First-principles data

PbCl2-type BaBrCl; PBEsol, with HSE06's band energies; ambipolar charge-carrier mobility (μ_amb) 1.1 cm2/V·s